{"formula": "one Ir adatom on strained Ti(0001) (ε_xx = ε_yy = +1.5%)", "xc": "transition-state theory on PBEsol", "remark": "not checked against measurements", "rate per path of hopping in the easiest direction (25 °C) [s⁻¹]": 7.2e+06, "rate per path of hopping in the easiest direction (100 °C) [s⁻¹]": 9.2e+07, "rate per path of hopping in the easiest direction (250 °C) [s⁻¹]": 1.7e+09, "rate per path of hopping in the easiest direction (400 °C) [s⁻¹]": 8.4e+09}
{"formula": "GaInO4Zn", "sg": "P2/m", "case": "nearest-neighbor N_O–Li_Zn pair, Ga and Zn ordered in rows, charge +1, spin 1/2, on the O site with 2 Ga and 2 Zn at a mean 2.03 Å, about C1 symmetry, nucleus: Zn with 4 O at 1.95 to 2.21 Å, 2.34 Å from the atom with the most spin", "xc": "DD-PBE0 on HSE06 geometries", "remark": "this charge is never the stable one", "quadrupole coupling eQVzz/h of ⁶⁷Zn [MHz]": 29.8, "net spin on the atom (in its Voronoi cell) [electrons]": 0.037}
{"formula": "reaction HF + SiCl(OH)2(OSiH3) → HCl + SiF(OH)2(OSiH3) in aqueous solution", "case": "undissociated molecules at 1 mol/L in pure water, no explicit solvent", "xc": "DLPNO-CCSD(T)/CBS//B3LYP-D4 plus ωB97M-V/SMD solvation", "remark": "checked against only a few measurements; the continuum hydrates HF too weakly", "Gibbs energy of reaction at 25 °C [kJ/mol]": -45.8}
{"formula": "octafluorocyclobutane adsorbed on bare Si0.5Ge0.5(100), with buckled dimers (p(2×2))", "case": "coverage 0.82 per nm², intact", "xc": "RPBE-D3//r2SCAN+rVV10", "remark": "the same calculation in r2SCAN+rVV10 missed its lab check; one random arrangement of the alloy", "adsorption energy (negative if bound) [eV]": -0.22}
{"formula": "the reaction CH2CHCC* → CHCHCC* + H* on Mo(110)", "xc": "harmonic transition-state theory on RPBE//rev-vdW-DF2", "log10 of the forward rate constant in s⁻¹ (200 °C)": 8.5, "log10 of the forward rate constant in s⁻¹ (300 °C)": 9.4, "log10 of the forward rate constant in s⁻¹ (400 °C)": 10.0, "log10 of the backward rate constant in s⁻¹ (300 °C, per site at unit coverages)": 5.9}
{"formula": "MoOCl4 adsorbed on amorphous SiO2 with 4.1 F per nm²", "case": "coverage 0.69 per nm², intact", "xc": "HSE06-D3//r2SCAN+rVV10", "remark": "not checked against measurements; one small patch, and a learned potential made the glass; the surface is metastable, as it has a lower form; at best metastable, as a reacted form is lower in r2SCAN+rVV10", "adsorption energy (negative if bound) [eV]": -0.88}
{"formula": "NV", "sg": "P-6m2", "xc": "r2SCAN meta-GGA", "bulk modulus (uniform strain with no internal relaxation) [GPa]": 360}
{"formula": "diamond cubic Si", "sg": "Fd-3m", "case": "Au on Si's site next to interstitial H, charge 0, spin 1, about Cs symmetry, nucleus: Si with 4 Si at 2.36 to 2.37 Å, 6.01 Å from the atom with the most spin, mean of 2 alike", "xc": "PBEsol on HSE06 geometries", "remark": "the ground state is unsure", "net spin on the atom (in its Voronoi cell) [electrons]": 0.032}
{"formula": "reaction Al(Me-amd)* → Al* + Me-amd* on Al/Ni-terminated NiAl(110)", "case": "Me-amd: N,N'-dimethylacetamidinate", "xc": "RPBE//rev-vdW-DF2", "remark": "this method puts whole depositions too far uphill", "reaction energy (each species adsorbed separately) [eV]": 1.62}
{"formula": "gas-phase dissociation MoO2(NMe2)2⁻ → MoO(NMe2)2⁻ + O", "xc": "ωB97M-V//ωB97X-D3(BJ)", "remark": "not checked against measurements", "dissociation energy at 0 K [eV]": 6.85}
{"formula": "the aqueous oxidation of the Si-Si bond of Si(SiH3)F2-SiH3 (a cluster model of silicon) by peracetic acid", "case": "3 further explicit waters, etchant at 1 mol/L, multistep oxidation", "xc": "ωB97M-V/SMD//B3LYP-D4", "remark": "this method missed its lab check", "electronic energy of the reactant complex relative to the separated reactants [kJ/mol]": -34.8, "electronic energy of the first transition state relative to the separated reactants (Si-O forms and H transfer) [kJ/mol]": -18.1, "electronic energy of the intermediate relative to the separated reactants (adduct) [kJ/mol]": -29.2, "electronic energy of the second transition state relative to the separated reactants (Si-O forms, Si-Si breaks and O-O breaks) [kJ/mol]": 4.1, "electronic energy of the product complex relative to the separated reactants [kJ/mol]": -595.8}
{"formula": "reaction TiF(NH2)(g) → Ti(NH2)(g) + F(g)", "xc": "CCSD(T)//ωB97X-D3(BJ)", "remark": "not checked against measurements", "bond dissociation energy at 0 K [eV]": 6.64}